Computed values

Compound  Theory  Remark  Result
a-La0.6P0.4O1.9 on GaN  r2SCAN  a learned potential made the glass  mass density of the insulator 4.70 g/cm^3; gate dielectric optical permittivity ε_opt 3.18
Si (111) [Fd-3m] covered by Al (111) [Fm-3m]  r2SCAN+rVV10  this method failed a lab check: work of separation  work of interfacial separation 2.12 J m-2